First-principles data

1. V<sub>3</sub>AsN (110) surface [Cmcm, no. 63], 8.8 Å film: DFT (r2SCAN) γ<sub>surf</sub> 1.91 J/m2
2. CaSn<sub>2</sub>Te<sub>3</sub> (10-10) surface [P-3m1, no. 164], 7.7 Å film: DFT (r2SCAN) γ<sub>surf</sub> 0.41 J/m2
3. NpAsTe (100) surface [P4/nmm, no. 129], 4.1 Å film: DFT (r2SCAN) γ<sub>surf</sub> 0.40 J/m2
4. Pt<sub>5</sub>Ni<sub>4</sub> (100) surface [C2/m, no. 12], 8.0 Å film: mBEEF (remark: doubtful: it includes the strain energy of another functional's geometry) γ<sub>surf</sub> 1.69 J/m2
5. Ta4NbC4 [I4/m], (001) surface, 8.9 Å film: DFT (r2SCAN) γ<sub>surf</sub> 1.96 J/m2
6. ZnSe (100) surface [Pmmn, no. 59], 6.0 Å film: PET-OMat-S+D3(BJ) (machine-learned potential) γ<sub>surf</sub> 0.50 J/m2 [experiment: ZnSe (F-43m): surface energy = 0.6 J/m² ((110) face, fracture energy, fracture experiments)]
7. Mn2FeCo [I4/mmm], (100) surface, 6.9 Å film: MEAM (force field) γ<sub>surf</sub> 1.93 J/m2
8. Mg<sub>3</sub>Rh<sub>2</sub>Zn<sub>4</sub> (001) surface [C2/m, no. 12], 7.7 Å film: r2SCAN+SOC (remark: doubtful: it includes the strain energy of another functional's geometry) γ<sub>surf</sub> 1.00 J/m2